Computed values

orthorhombic In4N3As (Amm2) ((010) in-plane biaxial strain of +2%, no out-of-plane cell relaxation) was studied in LDA, where its mean density of states in a window of roughly ±0.2 eV centred on EF equals 0.118 states/eV per atom, its strain energy per atom equals 10.18 meV/atom and its mean in-plane stress (negative in compression) equals 4.334 GPa.
Within LDA (VWN), hexagonal HfWN2 (P-6m2) (under uniaxial strain of +2.4% in the [0001] direction) is found to have a mean density of states in a window of roughly ±0.2 eV centred on EF of 0.140 states/eV per atom.
monoclinic Hf2Ti3B2C3 (Cm) (biaxial ε∥ = +0.5%, (010) plane) was studied in LDA, where its mean density of states in a window of roughly ±0.2 eV centred on EF equals 0.310 states/eV per atom.
Within PBE, WC-type niobium(III) nitride (P-6m2) (biaxial ε∥ = +1.5%, (11-20) plane) is found to have a mean density of states in a window of roughly ±0.2 eV centred on EF of 0.100 states/eV per atom, a strain energy per atom of 10.23 meV/atom and a mean in-plane stress (negative in compression) of 10.08 GPa.
Fe (Fm-3m) was studied in PW91 (remark: doubtful), where its mean density of states in a window of roughly ±0.2 eV centred on EF equals 1.612 states/eV per atom and its mean magnitude of the group velocity on the Fermi surface equals 3.778 10⁵ m/s.
B2 ScCu (Pm-3m) was studied in r2SCAN, where its mean density of states in a window of roughly ±0.2 eV centred on EF equals 0.651 states/eV per atom and its mean magnitude of the group velocity on the Fermi surface equals 5.240 10⁵ m/s.
trigonal FeCoPd (P3m1) was studied in PBE, where its mean density of states in a window of roughly ±0.2 eV centred on EF equals 1.173 states/eV per atom, its mean magnitude of the group velocity on the Fermi surface equals 2.482 10⁵ m/s, its DOS spin polarization near EF equals -73.45 % and its highest spin moment of any atom equals 2.810 μB.
Within r2SCAN, rhombohedral AgCuAl2 (R3m) (biaxial ε∥ = +2%, (11-20) plane) is found to have a mean density of states in a window of roughly ±0.2 eV centred on EF of 0.271 states/eV per atom, a strain energy per atom of 6.976 meV/atom and a mean in-plane stress (negative in compression) of 3.570 GPa.